Simulation summary

Crystal; Functional; VBO (LiNbO2 relative to SiO2) [eV]; CBO (LiNbO2 relative to SiO2) [eV]
LiNbO2(0001) on a SiO2(101) [P4_12_12] substrate; r²SCAN+rVV10 with HSE06 band edges; 3.84; -1.36